DFT (r2SCAN) gives AlInSe₃ [R3c, rhombohedral] a hole mass (harmonic mean over directions) of 0.541 m_e, a shear modulus (Hill average) of 30.37 GPa, a Young's modulus (Hill average) of 79.94 GPa, an elastic constant C11 of 124.8 GPa and an elastic constant C12 of 60.70 GPa.
DFT (r2SCAN) predicts that Mg₄SSe₂Te [P4̄m2, tetragonal] has an elastic constant C13 of 42.66 GPa, an elastic constant C33 of 56.99 GPa, an elastic constant C44 of 24.29 GPa, a Poisson's ratio (Hill average) of 0.344, a longitudinal speed of sound in a polycrystal of 4.734 km/s and a transverse speed of sound in a polycrystal of 2.310 km/s.
DFT (PBEsol) predicts that Al₄Nb₂Sc [I4/mmm, tetragonal] has a density of states within about 0.2 eV of the Fermi level of 0.476 states/eV per atom, a shear modulus (Hill average) of 80.03 GPa, a Young's modulus (Hill average) of 197.1 GPa, an elastic constant C11 of 205.4 GPa, an elastic constant C12 of 97.67 GPa and an elastic constant C13 of 72.90 GPa.
DFT (PBEsol) gives SnCdZnO3 [P-3m1] an elastic constant C33 of 227.4 GPa, an elastic constant C44 of 41.09 GPa, a Poisson's ratio (Hill average) of 0.390, a longitudinal speed of sound in a polycrystal of 4.934 km/s, a transverse speed of sound in a polycrystal of 2.097 km/s and an elastic Debye temperature of 302.3 K.
DFT (PBEsol) gives CuBaSi₂ [R3̄m, rhombohedral] an elastic constant C33 of 110.0 GPa, an elastic constant C44 of 54.89 GPa, a Drude plasma energy (mean over directions) of 4.057 eV, a Drude plasma energy (in the basal plane) of 4.434 eV, a Drude plasma energy (along c) of 3.168 eV and a resistivity times mean free path, ρλ (mean over directions) of 18.93 10⁻¹⁶ Ω m².
MS2 gives Ga₂AuBaSi [I4mm, tetragonal] a formation energy of -0.47 eV per atom.
DFT (PBEsol) predicts that AlB3N4 [P-4m2] has a computed smallest direct gap of 3.306 eV.
vdW-DF-cx gives LiTiZnGa [Pmmm] (on the lattice of MgTiZnGa) a density of states within about 0.2 eV of the Fermi level of 0.626 states/eV per atom and a mean Fermi velocity of 3.539 10⁵ m/s.
DFT (r2SCAN) gives Al₅CoZr [P4/mmm, tetragonal] a density of states within about 0.2 eV of the Fermi level of 0.299 states/eV per atom.
rMS-RPBEl predicts that Al₃PtRh₂ [P4/mmm, tetragonal] (with the lattice vectors of Rh₂CuAl₃) has a density of states within about 0.2 eV of the Fermi level of 0.446 states/eV per atom.
PET-OMAD-S (machine-learned potential) gives Ti₃La₄O₁₂ [R3̄, rhombohedral] (+2.25% biaxial strain in (0001), no Poisson relaxation) an energy relative to the unstrained cell of 12.82 meV/atom and a mean in-plane stress, positive in tension of 6.764 GPa.
PET-OMat-S (machine-learned potential) predicts that ZnV₃ [P4/mmm, tetragonal] (remark: without LO-TO splitting) has a highest zone-center phonon frequency of 301 cm⁻¹.